First-principles data

copper [Fm3̄m], (111) cleavage through a layer of substitutional Bi on Cu sites, Bi areal density 2.01 nm⁻², i.e. 1 per 9 in-plane primitive cells, uncharged cell, interlayer spacing 2.06 Å at the cut
functional: r²SCAN
traction (at a rigid opening of 0.25 Å): 15.4 GPa
traction (at a rigid opening of 0.45 Å): 18.2 GPa
traction (at a rigid opening of 0.65 Å): 17.3 GPa
traction (at a rigid opening of 0.9 Å): 14.5 GPa
traction (at a rigid opening of 1.4 Å): 8.59 GPa
traction (at a rigid opening of 2.2 Å): 3.06 GPa